## tetragonal MgNbGe (P4/nmm)
r²SCAN results
absorptive part of the interband relative permittivity at 0.5 eV: 14
absorptive part of the interband relative permittivity at 0.75 eV: 11
absorptive part of the interband relative permittivity at 1 eV: 9.1
absorptive part of the interband relative permittivity at 1.25 eV: 8.5
absorptive part of the interband relative permittivity at 1.5 eV: 9.1
absorptive part of the interband relative permittivity at 2 eV: 17

## TaVWMo3 (P21/m)
r²SCAN results
absorptive part of the interband relative permittivity at 3 eV: 20
absorptive part of the interband relative permittivity at 5 eV: 19

## tetragonal Mg₄Pd₃Zn (P4/mmm)
r²SCAN results
absorptive part of the interband relative permittivity at 3 eV: 5.2
absorptive part of the interband relative permittivity at 5 eV: 3.5

## monoclinic Zn₆Ga₅ (C2/m)
r²SCAN results
absorptive part of the interband relative permittivity at 0.5 eV: 215
absorptive part of the interband relative permittivity at 0.75 eV: 123
absorptive part of the interband relative permittivity at 1 eV: 89
absorptive part of the interband relative permittivity at 1.25 eV: 76
absorptive part of the interband relative permittivity at 1.5 eV: 62
absorptive part of the interband relative permittivity at 2 eV: 30

## tetragonal ScZr₂NbO (P4/mmm)
r²SCAN results
absorptive part of the interband relative permittivity at 3 eV: 15
absorptive part of the interband relative permittivity at 5 eV: 7.7

## tetragonal AgSn₂ (I4/mmm)
r²SCAN results
absorptive part of the interband relative permittivity at 3 eV: 8.1
absorptive part of the interband relative permittivity at 5 eV: 2.9

## Ca4Rh9Ga5 (R-3m)
r²SCAN results
absorptive part of the interband relative permittivity at 3 eV: 7.1
absorptive part of the interband relative permittivity at 5 eV: 5.8

## Nd2Zn5Pb (Cmcm)
r²SCAN results
absorptive part of the interband relative permittivity at 3 eV: 18
absorptive part of the interband relative permittivity at 5 eV: 7.6

## orthorhombic Zr₅Si₂Te₂ (Cmce)
r²SCAN results
absorptive part of the interband relative permittivity at 3 eV: 12
absorptive part of the interband relative permittivity at 5 eV: 9.9

## beta-V₃S
r²SCAN results
absorptive part of the interband relative permittivity at 3 eV: 21
absorptive part of the interband relative permittivity at 5 eV: 9.0

## orthorhombic Au₃Ga (Cmcm)
r²SCAN results
absorptive part of the interband relative permittivity at 0.5 eV: 76
absorptive part of the interband relative permittivity at 0.75 eV: 71
absorptive part of the interband relative permittivity at 1 eV: 58
absorptive part of the interband relative permittivity at 1.25 eV: 35
absorptive part of the interband relative permittivity at 1.5 eV: 28
absorptive part of the interband relative permittivity at 2 eV: 18

## RhRuSe4 (P21/c)
r²SCAN results
absorptive part of the interband relative permittivity at 3 eV: 20
absorptive part of the interband relative permittivity at 5 eV: 11

## hexagonal LaRh₆Sb₄ (P6̄m2)
r²SCAN results
absorptive part of the interband relative permittivity at 3 eV: 13
absorptive part of the interband relative permittivity at 5 eV: 8.7

## cubic YAg₃Ni₄O₁₂ (Im3̄)
r2SCAN+U results
absorptive part of the interband relative permittivity at 3 eV: 7.8
absorptive part of the interband relative permittivity at 5 eV: 3.2

## hexagonal CaPd₂In (P6₃/mmc)
r²SCAN results
absorptive part of the interband relative permittivity at 0.5 eV: 95
absorptive part of the interband relative permittivity at 0.75 eV: 29
absorptive part of the interband relative permittivity at 1 eV: 11
absorptive part of the interband relative permittivity at 1.25 eV: 5.9
absorptive part of the interband relative permittivity at 1.5 eV: 5.1
absorptive part of the interband relative permittivity at 2 eV: 7.4

## Cu5Si (Amm2)
r²SCAN results
absorptive part of the interband relative permittivity at 0.5 eV: 90
absorptive part of the interband relative permittivity at 0.75 eV: 52
absorptive part of the interband relative permittivity at 1 eV: 41
absorptive part of the interband relative permittivity at 1.25 eV: 29
absorptive part of the interband relative permittivity at 1.5 eV: 28
absorptive part of the interband relative permittivity at 2 eV: 17

## tetragonal TiIrPtZn (I4̄m2)
r²SCAN results
absorptive part of the interband relative permittivity at 0.5 eV: 12
absorptive part of the interband relative permittivity at 0.75 eV: 11
absorptive part of the interband relative permittivity at 1 eV: 13
absorptive part of the interband relative permittivity at 1.25 eV: 16
absorptive part of the interband relative permittivity at 1.5 eV: 16
absorptive part of the interband relative permittivity at 2 eV: 28

## tetragonal La₅Ni₂Te (I4/mcm)
r²SCAN results
absorptive part of the interband relative permittivity at 0.5 eV: 90
absorptive part of the interband relative permittivity at 0.75 eV: 52
absorptive part of the interband relative permittivity at 1 eV: 38
absorptive part of the interband relative permittivity at 1.25 eV: 32
absorptive part of the interband relative permittivity at 1.5 eV: 21
absorptive part of the interband relative permittivity at 2 eV: 15

## orthorhombic TiWB (Cmcm)
r²SCAN results
absorptive part of the interband relative permittivity at 0.5 eV: 34
absorptive part of the interband relative permittivity at 0.75 eV: 29
absorptive part of the interband relative permittivity at 1 eV: 22
absorptive part of the interband relative permittivity at 1.25 eV: 28
absorptive part of the interband relative permittivity at 1.5 eV: 24
absorptive part of the interband relative permittivity at 2 eV: 24

## orthorhombic Y₆Pd₂Au (Immm)
r²SCAN results
absorptive part of the interband relative permittivity at 0.5 eV: 60
absorptive part of the interband relative permittivity at 0.75 eV: 48
absorptive part of the interband relative permittivity at 1 eV: 40
absorptive part of the interband relative permittivity at 1.25 eV: 34
absorptive part of the interband relative permittivity at 1.5 eV: 24
absorptive part of the interband relative permittivity at 2 eV: 19

## cubic Sr₄Cu (Pm3̄m)
r²SCAN results
absorptive part of the interband relative permittivity at 0.5 eV: 33
absorptive part of the interband relative permittivity at 0.75 eV: 28
absorptive part of the interband relative permittivity at 1 eV: 22
absorptive part of the interband relative permittivity at 1.25 eV: 18
absorptive part of the interband relative permittivity at 1.5 eV: 15
absorptive part of the interband relative permittivity at 2 eV: 6.4

## monoclinic Ag₃OF (C2/m)
r²SCAN results
absorptive part of the interband relative permittivity at 0.5 eV: 0.62
absorptive part of the interband relative permittivity at 0.75 eV: 2.4
absorptive part of the interband relative permittivity at 1 eV: 2.0
absorptive part of the interband relative permittivity at 1.25 eV: 2.6
absorptive part of the interband relative permittivity at 1.5 eV: 3.9
absorptive part of the interband relative permittivity at 2 eV: 4.6

## antiperovskite Tb₃AlC
r²SCAN results
absorptive part of the interband relative permittivity at 0.5 eV: 29
absorptive part of the interband relative permittivity at 0.75 eV: 22
absorptive part of the interband relative permittivity at 1 eV: 18
absorptive part of the interband relative permittivity at 1.25 eV: 17
absorptive part of the interband relative permittivity at 1.5 eV: 14
absorptive part of the interband relative permittivity at 2 eV: 18

## rhombohedral SrScPt₂ (R3̄m)
r²SCAN results
absorptive part of the interband relative permittivity at 3 eV: 11
absorptive part of the interband relative permittivity at 5 eV: 7.1

## orthorhombic Mg₂Ag₃Ga₃ (Pmmm)
r²SCAN results
absorptive part of the interband relative permittivity at 3 eV: 9.3
absorptive part of the interband relative permittivity at 5 eV: 2.5

## orthorhombic PtAg₈Au₂ (Immm)
r²SCAN results
absorptive part of the interband relative permittivity at 0.5 eV: 72
absorptive part of the interband relative permittivity at 0.75 eV: 56
absorptive part of the interband relative permittivity at 1 eV: 30
absorptive part of the interband relative permittivity at 1.25 eV: 16
absorptive part of the interband relative permittivity at 1.5 eV: 11
absorptive part of the interband relative permittivity at 2 eV: 9.0

## HfZrPd2Cu2Ga2 (P-4m2)
r²SCAN results
absorptive part of the interband relative permittivity at 0.5 eV: 5.9
absorptive part of the interband relative permittivity at 0.75 eV: 24
absorptive part of the interband relative permittivity at 1 eV: 29
absorptive part of the interband relative permittivity at 1.25 eV: 29
absorptive part of the interband relative permittivity at 1.5 eV: 25
absorptive part of the interband relative permittivity at 2 eV: 17

## hexagonal ZrNbNi₆ (P6̄m2)
r²SCAN results
absorptive part of the interband relative permittivity at 3 eV: 19
absorptive part of the interband relative permittivity at 5 eV: 8.4

## tetragonal Ca₅Pt₂Ga (I4/mcm)
r²SCAN results
absorptive part of the interband relative permittivity at 0.5 eV: 62
absorptive part of the interband relative permittivity at 0.75 eV: 38
absorptive part of the interband relative permittivity at 1 eV: 28
absorptive part of the interband relative permittivity at 1.25 eV: 25
absorptive part of the interband relative permittivity at 1.5 eV: 25
absorptive part of the interband relative permittivity at 2 eV: 14

## tetragonal MnPt₂Au (P4/mmm)
r²SCAN results
absorptive part of the interband relative permittivity at 3 eV: 15
absorptive part of the interband relative permittivity at 5 eV: 6.1

## cubic AgCu₃Ni₄O₁₂ (Im3̄)
r2SCAN+U results
absorptive part of the interband relative permittivity at 0.5 eV: 43
absorptive part of the interband relative permittivity at 0.75 eV: 30
absorptive part of the interband relative permittivity at 1 eV: 19
absorptive part of the interband relative permittivity at 1.25 eV: 13
absorptive part of the interband relative permittivity at 1.5 eV: 12
absorptive part of the interband relative permittivity at 2 eV: 7.3

## cubic Zr₃AuN (Pm3̄m)
r²SCAN results
absorptive part of the interband relative permittivity at 0.5 eV: 4.9
absorptive part of the interband relative permittivity at 0.75 eV: 21
absorptive part of the interband relative permittivity at 1 eV: 30
absorptive part of the interband relative permittivity at 1.25 eV: 20
absorptive part of the interband relative permittivity at 1.5 eV: 20
absorptive part of the interband relative permittivity at 2 eV: 22